Simulation summary

When a silver atom occupying an aluminum lattice site (site 1 of 2) in D022 tantalum trialuminide (1 in 27) is calculated with r²SCAN, the lattice parameter a is 3.846 Å, the c lattice constant is 8.526 Å, the mean dopant–neighbour distance over the 12 closest atoms is 2.833 Å and the relative change in volume per atom is 0.788 %. When Zn substituting for Si in ZrNi2Si2 [I4/mmm] (1 in 10) is calculated with r²SCAN, the lattice parameter a is 3.758 Å, the c lattice constant is 9.668 Å, the mean dopant–neighbour distance over the 5 closest atoms is 2.341 Å and the relative change in volume per atom is 0.684 %. When a beryllium atom occupying a gallium lattice site (site 2 of 3) in Ga₅InPAs₅ [P2, #3] (1 in 10) is calculated with r²SCAN, the lattice parameter a is 5.647 Å, the b is 5.652 Å, the c lattice constant is 8.955 Å, the mean dopant–neighbour distance over the 4 closest atoms is 2.282 Å and the relative change in volume per atom is -2.382 %. When Au6AgSn8 [R-3] is calculated with r²SCAN, the lattice parameter a is 8.081 Å and the c lattice constant is 19.12 Å.